(110) Cr1 Hf2 In1 surface in #123, 6.9 Å thin film by TASK (remark: doubtful) => work function 4.08 eV